Computed values

rev-vdW-DF2 run on ZrHfCl6 [P-31m, trigonal] finished: density of states within about 0.4 eV of the Fermi level = 0.303 states/eV per atom